DFT results

HISS gives Ga on Si's site next to Te on Si's site in diamond cubic Si (Fd-3m) (net spin 0 μB at charge +1 and 1 μB at charge 0) (remark: depends on the cell's size; such values missed their lab check) a vertical photoionization energy (electron release from charge 0) of 0.07 eV, a vertical emission energy if radiative (hole capture at charge 0) of 1.34 eV and a vertical photoionization energy (hole release from charge +1) of 1.39 eV.